monoclinic V₂Mg₂CuO₈ in P2₁/c | HSE06, on the structure from r²SCAN+U, of the electrons alone, at long wavelengths | double refraction: 0.099 | index of refraction (n): 1.964